First-principles data

formula  symmetry  case  method  remark  total magnetic moment change ΔM upon vacancy formation [Bohr magnetons]
SrCo₂Al₉  P6/mmm, no. 191  neutral Co-site vacancy  r2SCAN  -  0.00
Tl₃SbO₄  P6₃, no. 173  neutral O-site vacancy  r2SCAN+rVV10  -  0.00
Y₂GeS  I4₁/amd, no. 141  neutral S-site vacancy  r2SCAN  -  0.00
CaZrGeO5  P-1  neutral O vacancy  r2SCAN  -  0.00
thallium gallium selenide  I4/mcm, no. 140  neutral Ga-site vacancy  r2SCAN  -  0.00
Hf₅NbC₅  C2/m, no. 12  neutral C-site vacancy  r2SCAN  -  0.00
Ga₄Al₂O₉  C2/m, no. 12  neutral O-site vacancy  r2SCAN  -  0.00
Cd₂TiO₄  Pbam, no. 55  neutral Cd-site vacancy  r2SCAN  -  0.00
LiScGeO₄  Pnma, no. 62  neutral O-site vacancy  r2SCAN  -  0.00
Ga3AlSe4  P63mc  neutral Se vacancy  r2SCAN+D4  -  0.00
γ-dicalcium germanate  -  neutral O-site vacancy  HSE06  -  0.00
LaCu₃Fe₄O₁₂  Im3̄, no. 204  neutral O-site vacancy  r2SCAN  -  1.9
Sr₄SnN₄  P1̄, no. 2  neutral N-site vacancy  r2SCAN  unsure  0.00
Hg₂GeTe₄  I4̄2m, no. 121  neutral Ge-site vacancy  r2SCAN+rVV10  -  0.00
ZrAu2Cd  Fm-3m  neutral Zr vacancy  r2SCAN  -  0.00
CaZrN2  R-3m  neutral Ca vacancy  r2SCAN  -  0.00